Simulation summary

HISS run on near-interfacial O_i defect in an a-Al2O3/a-InGaZnO4 stack, 2.3 Å into the amorphous Al2O3 from interface 1, bonded to 1 Al + 1 In + 1 O at charge +1, bonded to 2 Al + 1 In at charge -2 (remark: one site in one model; includes a wider rearrangement of the stack; not converged with the cell's size; the same calculation in HSE06 missed its lab check) finished: transition level above valence band of amorphous InGaZnO4 (+1/0) = 1.52 eV, transition level above valence band of amorphous InGaZnO4 (0/-2) = 2.03 eV
r²SCAN run on non-crystalline In-Ga oxide of metal composition In:Ga = 1:5, O atom (bonded to 1 In and 2 Ga; 3.48 Å from the defect) at an O vacancy holding two H (charge 0; as two H on metals; the missing O was bonded to 3 Ga; nearest metals Ga at 2.0 Å, Ga at 2.0 Å, Ga at 2.5 Å, Ga at 3.2 Å and Ga at 3.6 Å) (remark: not checked against measurements; a learned potential made the glass; with the core hole its sign may differ) finished: initial-state O 1s binding-energy shift (relative to its element's mean in the defect-free film) = -0.12 eV, initial-state O 1s binding-energy shift (relative to the same atom without the defect) = 0.00 eV
r2SCAN-D4/SMD//B3LYP-D4 run on the aqueous cleavage of the Ge-Ge bond of Ge(OH)3-GeH3 (a cluster model of germanium) by F⁻, 3 further explicit waters, etchant at 1 mol/L, associative path (remark: this method missed its lab check) finished: Gibbs energy of the reactant complex relative to the separated reactants (25 °C) = 19.3 kJ/mol, Gibbs energy of the first intermediate relative to the separated reactants (adduct, 25 °C) = 30.1 kJ/mol, Gibbs energy of the second transition state relative to the separated reactants (Ge-Ge breaks, 25 °C) = 116.5 kJ/mol, Gibbs energy of the second intermediate relative to the separated reactants (with the bond broken and a new group on the center, 25 °C) = 106.7 kJ/mol, Gibbs energy of the third transition state relative to the separated reactants (H transfer, 25 °C) = 108.9 kJ/mol, Gibbs energy of the product complex relative to the separated reactants (25 °C) = 10.9 kJ/mol
HISS run on extra hydrogen atom in an interstitial position near the Al2O3/SiC(0001) boundary (4H polytype), 5.2 Å into the 4H-SiC from interface 1, the Si face, (0001), of 4H-SiC against Al2O3, bonded to 1 C + 1 Si at charge +1, bonded to 4 Si at charge -1, Fermi level at the VBM of 4H-SiC, against H2 molecules (remark: one site in one model; not checked against measurements) finished: formation energy (charge +1) = 0.35 eV, formation energy (charge 0) = 3.27 eV, formation energy (charge -1) = 4.65 eV
ωB97M-V/SMD//B3LYP-D4 run on Si-Si bond cleavage in Si(SiH3)2(OH)-SiH3 (a cluster model of silicon) by HF2⁻ in aqueous solution, 4 further explicit waters, etchant at 1 mol/L, associative path (remark: this method missed its lab check; no saddle was found, so a constrained structure stands in for it) finished: Gibbs energy of the second transition state relative to the separated reactants (Si-Si breaks, 25 °C) = 70.2 kJ/mol
r²SCAN run on dangling bond on a silicon atom with two nitrogen and one oxygen nearest neighbors, in the vicinity of the Si2N2O/Si(001) interface, 3.5 Å into the amorphous Si2N2O from interface 1 (remark: one site in one model; the same calculation in HSE06 missed its lab check) finished: effective correlation energy U (charge 0) = 1.93 eV
rev-vdW-DF2 run on BN(CH3)2 adsorbed on Mo(321) (remark: this method missed its lab check) finished: formation energy (against BH3(g), NH3(g), CH4(g) and H2(g)) = -1.43 eV
rev-vdW-DF2 run on bare α-Al2O3(0001), ordered monolayer of the thiol C10H5F17S (R-SH → RS* + H*, R = 1H,1H,2H,2H-perfluorodecyl, H* on a surface anion), 2.04 molecules per nm², 2 per cell (remark: a surface atom has sunk, which raises the work function, and another form may be as low) finished: number of gauche bonds in the tails = 2 per cell, mean number of bonds to the surface = 2 per molecule, mean bond length from the molecule's F to the surface's Al = 1.95 Å, mean bond length from the molecule's S to the surface's Al = 2.25 Å
r2SCAN+rVV10 run on a shorted capacitor of tetragonal (P4mm) BaTiO3 (001) between Ni-ended NiAl(001) electrodes, 16 cation planes thick, ending in TiO2 below and BaO above, CsCl-type NiAl strained to fit the film, abrupt single-domain model, polarized toward the top interface, reached by spontaneous reversal from the opposite polarity (remark: not checked against measurements) finished: out-of-plane strain in the film's middle (relative to the bulk at the same in-plane lattice) = 0.0 %, mean out-of-plane polar cation-anion offset in the bulk = 0.14 Å
HSE run on cubic dysprosium sesquioxide, Ca-on-Dy substitution (Ca_Dy), on the 8a site with 6 O neighbours at a mean 2.28 Å (remark: a charge may not be stable; a lower state may be missing; a further charge may be stable; not checked against measurements) finished: highest stable charge = 2 e
LC-ωPBE-D3(BJ)/SMD//B3LYP-D4 run on aqueous-phase scission of the Si-C linkage by HF2⁻ in the Si(OH)2F-CH3 cluster representing an organosilicate low-κ dielectric, 3 further explicit waters, etchant at 1 mol/L, direct path with no adduct (remark: this method missed its lab check; the change with temperature is unreliable) finished: log10 of the Eyring rate per bond in s⁻¹ (80 °C, 1 mol/L of etchant) = -10.9
r2SCAN+rVV10 with HSE06 band edges run on ZnTe (zinc telluride), P-on-Zn substitution (P_Zn) (remark: spin-orbit coupling matters here, and is left out; a charge may not be stable) finished: transition level above valence band (0/-1) = 1.67 eV, transition level below conduction band (0/-1) = 0.66 eV, transition level above valence band (-1/-2) = 1.70 eV, transition level below conduction band (-1/-2) = 0.63 eV [experimental value: ZnTe (F-43m): defect level above the valence band 63.5 meV (for P, acceptor)]